Calculated properties

alpha-quartz SiO2 in P3221 | r2SCAN+D3(BJ) (remark: doubtful: it includes the strain energy of another functional's geometry) | ΔE relative to Cc: -19.73 meV/atom